Computed values

zinc-blende boron nitride, C_B-O_N pair, charge -1, spin 1/2, about Cs symmetry, nucleus: C with 2 N at 1.43 Å and 1 B at 1.58 Å, part of the defect and with the most spin by r2SCAN on HSE06 geometries => ∫(ρ↑ − ρ↓) dV over the atom's Voronoi cell 0.670 electrons
Si_Ga defect near the interface of Si3N4 with the polar faces of Al0.25Ga0.75N, 3.9 Å into the Al0.25Ga0.75N from interface 2 (N-face (000-1) Al0.25Ga0.75N against Si3N4), site bonded to 4 N by DFT-HSE06 (remark: one site in one model) => integrated spin density in charge state +1 0.00 μB, minimum bond length at the Si atom (Si–N bond), charge state +1 1.783 Å, q_IAO(Si), charge state +1 1.44 e
GaN(10-10), with one OH on each top Ga and one H on each top N, C atom (in C8H25HfN4; bonded to 3 H and N; one of 8 alike) of reacted Hf(NMe2)4 (split into C6H18HfN3 (on O) and C2H7N (with H from the slab, with no bond to the surface)), coverage 1.01 per nm² by HSE06 ΔSCF on r2SCAN+rVV10 geometries (remark: not checked against measurements; other products may be lower) => C 1s binding-energy shift relative to gas-phase Hf(NMe2)4 (C bonded to 3 H and N), averaged over 8 atoms of this kind -0.96 eV
4H-silicon carbide in P63mc, Pd_Si center, 4H, Si(h) site, charge state -1, 3 unpaired electrons by HSE06 (partly with r2SCAN force constants) + T-matrix (remark: not checked against measurements; the defect's scattering is probably a little low; a charged defect's resonance can depend on the cell's size; leaves out scattering by the defect's spin or reorientation; from a small supercell, whose images affect the defect strongly) => ν_res, lowest resonant scattering frequency of phonons, sharp or broad, from phase shifts 4.0 THz
oxygen vacancy in amorphous In–W–O (In:W = 14:1), mean value over the sites by DD-PBE0 (remark: a learned potential made the glass; not checked against measurements) => lowest vacancy hopping barrier for a single hop in the +2 charge state 0.60 eV
CuAu-I ordered In0.5Ga0.5As in P-4m2, Be_Ga-Te_As pair, In and Ga in alternate (001) planes (the real alloy is mostly random), charge 0, atom: Be with 3 As at 2.27 to 2.29 Å and 1 Te at 2.56 Å, part of the defect by DFT-r2SCAN => ground-state Bader charge of Be 1.54 e
amorphous In-Ga-Zn oxide (In:Ga:Zn = 1:4:1), O atom (bonded to 3 Ga; 3.19 Å from the defect) at an O vacancy holding one H (charge +1; as H on metal; the missing O was bonded to 1 In, 1 Ga and 1 Zn; nearest metals Ga at 1.9 Å, In at 2.2 Å, Zn at 2.2 Å, Ga at 3.4 Å and Ga at 3.6 Å) by DFT-r2SCAN (remark: such values missed their lab check; a learned potential made the glass) => NQCC C_Q for ¹⁷O 6.05 MHz, η (EFG) 0.12
amorphous InGaZnO4, O atom (bonded to 2 In, 1 Ga and 1 Zn; 3.22 Å from the defect) at an O vacancy with one H 2.4 Å away (charge -1; as H on metal; the missing O was bonded to 3 In and 1 Ga; the metals nearest to the vacant site are Ga at 1.4 Å, In at 1.9 Å, In at 2.1 Å, In at 2.5 Å and Ga at 3.4 Å) by LAK on r2SCAN geometries (remark: such values missed their lab check; a learned potential made the glass; it may ionize in a larger cell; metals trap two of the electrons, and in HSE06 such forms are almost never as stable as charge +1) => NQCC C_Q for ¹⁷O 2.08 MHz
amorphous Ga-Zn oxide (Ga:Zn = 5:1), Ga atom (bonded to 4 O; 2.46 Å from the defect) at an O vacancy with two H 2.7 and 4.2 Å away (charge +2; as one H on metal and a hydroxyl; the missing O was bonded to 3 Ga; the metals nearest to the vacant site are Ga at 2.0 Å, Ga at 2.1 Å, Ga at 2.4 Å, Ga at 2.8 Å and Ga at 3.4 Å) by DFT-r2SCAN (remark: such values missed their lab check; a learned potential made the glass; the sign means little, as η is near 1) => C_Q(⁷¹Ga) -17.0 MHz, η (EFG) 0.97
O-enriched TiN(001)/monoclinic HfO2(010)/TiN(001) heterostructure (O excess of 7.5 nm⁻²), Hf atom (bonded to 7 O at 2.01 to 2.30 Å; 3.1 Å from the defect's centre; 3.1 Å into the monoclinic HfO2(010) from the electrode's outer plane) at interstitial H (2.1 Å into the monoclinic HfO2(010) from the electrode's outer plane) in a stack by LAK ΔSCF on r2SCAN geometries (remark: atoms' shifts narrowly missed their lab check; one small model of the interface; the frozen core made Hf's shifts 21% too large in test molecules) => XPS binding-energy shift of Hf 4f from the same atom's defect-free value 0.34 eV
amorphous mixed oxide of indium, gallium and zinc in the atomic proportions 3:2:1, O atom (bonded to 2 Ga and 1 Zn; 2.99 Å from the defect) at an O vacancy with one H 2.9 Å away (charge -1; as H on metal; the missing O was bonded to 1 In, 1 Ga and 2 Zn; the metals nearest to the vacant site are Ga at 1.7 Å, In at 1.9 Å, Zn at 2.2 Å, Zn at 2.3 Å and In at 3.6 Å) by DFT-r2SCAN (remark: not checked against measurements; a learned potential made the glass; it may ionize in a larger cell; metals trap two of the electrons, and in HSE06 such forms are almost never as stable as charge +1; without the cell's charged background, about 0.2 eV higher per unit of positive charge; with the core hole its sign may differ) => O 1s BE shift (initial state only) vs. mean O BE of the defect-free film -0.26 eV, O 1s binding energy shift without final-state effects, relative to the same atom in the absence of the defect -0.32 eV
the reaction 2 MoH2Cp2(g) + 15/16 (CH3)2NNH2(g) → Mo2N(s) + 67/16 CpH(g) + 15/16 CH4(g) + 7/8 NH3(g) by rev-vdW-DF2 (remark: this method missed its lab check, putting depositions too far uphill) => electronic energy of reaction -1.93 eV, reaction free energy at 200 °C with each gas at 1 bar -4.37 eV, reaction free energy at 300 °C with each gas at 1 bar -4.88 eV, reaction free energy at 400 °C with each gas at 1 bar -5.38 eV
amorphous Si3N4 with 4.3 NH2 and 4.3 NH per nm², etch step (*N)SiF3 + HF(g) → *NH + SiF4(g) (HF breaking the last Si-N back bond; once the site has reacted with 2 HF), at the Si that starts bonded to F at 1.58, F at 1.58, F at 1.58 and N at 1.67 Å, whose 1.67 Å bond breaks, 1.16 nm² cell by transition-state theory on HSE06-D3(BJ)//r2SCAN+rVV10 (remark: r2SCAN+rVV10 missed its lab check on barriers; a higher saddle may lie on the way; its edge-sharing tetrahedra may be unusually reactive; one patch of a glass that a learned potential made; one site of one small amorphous model; the surface is metastable, as it has a lower form) => base-10 logarithm of the reaction rate in s⁻¹ per unoccupied site, starting from the gaseous reactant at 1 Torr and 250 °C -3.8, base-10 logarithm of the reaction rate in s⁻¹ per unoccupied site, starting from the gaseous reactant at 1 Torr and 600 °C -1.3, log10 k (k in s⁻¹, reaction from the adsorbed state, 25 °C) -10.8, log10 k (k in s⁻¹, reaction from the adsorbed state, 250 °C) -0.7, log10 k (k in s⁻¹, reaction from the adsorbed state, 600 °C) 4.6
ScAl in Pm-3m, Be diffusion via vacancies, on the Sc sublattice, in a pair with one Sc vacancy by optB86b-vdW on r2SCAN geometries (remark: the same calculation in r2SCAN missed its lab check; the whole cell distorts, so it may depend on the cell's size; may not be converged with the cell's size; an upper bound) => activation energy of diffusion at a fixed vacancy concentration 1.35 eV
the gas-phase ion-pair formation e⁻ + Sc(NMe2)3 → Sc(NMe2)2⁺ + NMe2⁻ + e⁻ by B2GP-PLYP-D3(BJ)//ωB97X-D3(BJ) (remark: not checked against measurements) => minimum energy thermochemically required for the reaction at 0 K 8.63 eV
pristine (111) facet of Au, ordered monolayer of the carboxylic acid C12H25NO2 (R-COOH → RCOO* + ½ H2, R = 11-aminoundecyl), packing density 4.58 molecules/nm², 1 per supercell by optB88-vdW on rev-vdW-DF2 geometries (remark: not checked against measurements; noisy by about 0.05 eV; without the herringbone reconstruction) => work function of the unfunctionalized surface 5.46 eV